{"formula": "indium gallium oxide (amorphous, 1 In per 1 Ga)", "case": "O vacancy (charge +1; the missing O was bonded to 1 In and 2 Ga; nearest metals In at 1.5 Å, Ga at 1.8 Å, Ga at 3.5 Å, Ga at 3.5 Å and In at 3.5 Å)", "xc": "LAK on r2SCAN geometries", "remark": "not checked against measurements; a learned potential made the glass; this form is never the stable one in HSE06", "second-moment width √M2 of the full In, Ga and H ESR hyperfine envelope [mT]": 241.0, "rms width of the whole ESR spectrum from In, Ga and H hyperfine coupling with the dominant nucleus omitted [mT]": 22.1, "spin participation number divided by the number of atoms in the cell (N ≈ 180)": 0.045}
{"formula": "low-density a-InGaZnO₄ (ρ = 5.53 g/cm³)", "case": "O vacancy (charge +1; the missing O was bonded to 2 In and 2 Zn; nearest metals In at 1.9 Å, In at 2.2 Å, Zn at 2.4 Å, Zn at 3.1 Å and Zn at 3.6 Å)", "xc": "r2SCAN", "remark": "not checked against measurements; a learned potential made the glass; this form is never the stable one in HSE06", "second-moment width √M2 of the full In, Ga and H ESR hyperfine envelope [mT]": 290.3, "rms width of the whole ESR spectrum from In, Ga and H hyperfine coupling with the dominant nucleus omitted [mT]": 113.8, "spin participation number divided by the number of atoms in the cell (N ≈ 170)": 0.065}
{"formula": "amorphous In-Zn oxide (In:Zn = 1:2)", "case": "O vacancy (charge +1; the missing O was bonded to 3 Zn; nearest metals Zn at 1.7 Å, Zn at 1.8 Å, Zn at 2.1 Å, Zn at 2.9 Å and Zn at 3.2 Å)", "xc": "LAK on r2SCAN geometries", "remark": "not checked against measurements; a learned potential made the glass; it may ionize in a larger cell; this form is never the stable one in HSE06", "second-moment width √M2 of the full In, Ga and H ESR hyperfine envelope [mT]": 12.3, "rms width of the whole ESR spectrum from In, Ga and H hyperfine coupling with the dominant nucleus omitted [mT]": 8.6, "spin participation number divided by the number of atoms in the cell (N ≈ 160)": 0.062}
{"formula": "amorphous In-Ga-Zn-O (In:Ga:Zn = 4:1:1)", "case": "O vacancy (charge +1; the missing O was bonded to 3 In and 1 Zn; nearest metals In at 2.0 Å, In at 2.3 Å, Zn at 2.4 Å, In at 2.4 Å and Zn at 3.2 Å)", "xc": "LAK on r2SCAN geometries", "remark": "not checked against measurements; a learned potential made the glass; it may ionize in a larger cell; this form is never the stable one in HSE06", "second-moment width √M2 of the full In, Ga and H ESR hyperfine envelope [mT]": 288.4, "rms width of the whole ESR spectrum from In, Ga and H hyperfine coupling with the dominant nucleus omitted [mT]": 41.0, "spin participation number divided by the number of atoms in the cell (N ≈ 170)": 0.056}